DFT results

zinc aluminate spinel
functional: r²SCAN
minimum optical phonon frequency ω_min at the Γ point (imaginary modes negative): 193.5 1/cm
one-third of the trace of the high-frequency dielectric tensor: 3.223
mean long-wavelength refractive index: 1.795
extraordinary minus ordinary refractive index: 0.000
experiment: refractive index = 1.8 (gahnite, at 589 nm, approximate value)

ScAsS4 (P-1)
functional: MACE-MPA-0+D3(BJ) (machine-learned potential)
mean atomic volume: 21.8 Å^3/atom

Ga3TiV2 (Cmmm), [010] axis strained uniaxially by -2.4%
functional: PBEsol+DMFT
maximum long-time d-shell magnetic moment in the paramagnetic phase: 0.254 μB
max. d-shell μ_inst: 1.857 μB
quasiparticle mass renormalization: 1.296

AlHf4Ru (I422)
functional: GGA-PBEsol
remark: without LO-TO splitting
highest-frequency Γ mode without LO–TO splitting: 360 1/cm

HfNb2Mo3 (Amm2)
functional: WC
near-Fermi-level density of states (DOS, window half-width ≈ 0.2 eV): 0.902 states/eV per atom

InSc2Se (R3m)
functional: GGA-PBEsol
remark: without LO-TO splitting
highest-frequency Γ mode without LO–TO splitting: 275 1/cm

ordered BaGa0.5Al0.5 (R3m)
functional: optB86b-vdW+U
near-Fermi-level density of states (DOS, window half-width ≈ 0.2 eV): 0.706 states/eV per atom

Na2CuSbS4 (I-42m)
functional: r²SCAN+SOC
formation energy per atom: -0.67 eV per atom

Ca2ZnNi2 (C2/m)
functional: r²SCAN-L
mean atomic volume: 19.0 Å^3/atom

HfZrTiSe6 (P312), at 0.5 GPa
functional: r²SCAN+D3(BJ)
remark: without LO-TO splitting
highest-frequency Γ mode without LO–TO splitting: 263 1/cm

Al3Ca (Fm-3m)
functional: r²SCAN
remark: doubtful
near-Fermi-level density of states (DOS, window half-width ≈ 0.2 eV): 0.547 states/eV per atom
average Fermi velocity: 8.466 10⁵ m/s

Pt5InP (P4/mmm)
functional: HSEsol
mean atomic volume: 15.3 Å^3/atom

CuRhW2 (Pmm2)
functional: GGA-PBEsol
bulk modulus K: 285 GPa

ISeY (Pmmn), ε_biax = -2% in the (001) plane
functional: r²SCAN+D3(BJ)
remark: without LO-TO splitting
highest-frequency Γ mode without LO–TO splitting: 226 1/cm

InSe2Y (R3m)
functional: rVV10
electron band mass: 0.46 m_0

C2GeInMo4 (P-6m2)
functional: r²SCAN
ρ_ab (phonon-limited, 300 K): 29.85 μΩ-cm
phonon-limited resistivity along the c axis at 300 K: 158.4 μΩ-cm
electron-phonon coupling constant λ: 0.748
average distance an electron travels between collisions at 300 K: 2.967 nm